Computed values

When TcRhSb2 (Pmn21) is calculated with r2SCAN+rVV10, the net magnetic moment is 0.00 μB/atom.

When Na2BaPb (Pmmn) is calculated with DFT (r2SCAN), the net magnetic moment is 0.00 μB/atom.

When r-BN (R3m) is calculated with r2SCAN+D4, the net magnetic moment is 0.00 μB/atom.

We ran DFT (r2SCAN) on BaTc2As2 (I4/mmm) (remark: the magnetic order is undecided) and found that its net magnetic moment is 0.34 μB/atom.

We ran DFT (r2SCAN) on K3AlO3 (C2/m) and found that its net magnetic moment is 0.00 μB/atom.

When SrAl4S7 (P63) is calculated with DFT (r2SCAN), the net magnetic moment is 0.00 μB/atom.

When YOsB2 (Pnma) is calculated with DFT (r2SCAN), the net magnetic moment is 0.00 μB/atom.

When Ra2AuSb (Fm-3m) is calculated with DFT (r2SCAN), the net magnetic moment is 0.00 μB/atom.

We ran DFT (r2SCAN) on BaPbF4 (P4/mmm) and found that its net magnetic moment is 0.00 μB/atom.

When RbTlTe3 (Cm) is calculated with r2SCAN+rVV10, the net magnetic moment is 0.00 μB/atom.

We ran DFT (r2SCAN) on Y3NiPt (R3) and found that its net magnetic moment is 0.00 μB/atom.

We ran DFT (r2SCAN) on NaPtAs (P21/c) and found that its net magnetic moment is 0.00 μB/atom.

When CsPtP (P-6m2) is calculated with DFT (r2SCAN), the net magnetic moment is 0.00 μB/atom.

We ran DFT (r2SCAN) on PbSc2Zr2O6 (I4/mmm) and found that its net magnetic moment is 0.00 μB/atom.

We ran r2SCAN+rVV10 on Rb3Na5Ti4O12 (P2) and found that its net magnetic moment is 0.00 μB/atom.

When La6PtZn2 (P-62m) is calculated with DFT (PBEsol), the net magnetic moment is 0.00 μB/atom.